First-principles data

intermetallic Y$_{3}$Rh$_{2}$ZnAu$_{2}$ (Ama2) was studied in PET-OMAD-S (machine-learned potential), where its polycrystalline transverse sound velocity equals 1.928 km/s and its Debye temperature from elastic constants equals 237.8 K.

the silver aluminum indium selenide AgAl$_{2}$In$_{3}$Se$_{8}$ (P$\bar{4}$) was studied in PET-OMAD-S+D3(BJ) (machine-learned potential), where its polycrystalline transverse sound velocity equals 1.929 km/s and its Debye temperature from elastic constants equals 220.1 K.

intermetallic LiCu$_{2}$Ag$_{2}$Zn$_{4}$ (Immm) was studied in SevenNet-0 (machine-learned potential), where its polycrystalline transverse sound velocity equals 1.329 km/s and its Debye temperature from elastic constants equals 183.2 K.

Within GGA-PBEsol, intermetallic FeRh$_{5}$Pt$_{4}$ (P4/mmm) (remark: not the ground state) is found to have a polycrystalline transverse sound velocity of 2.797 km/s and a Debye temperature from elastic constants of 387.0 K.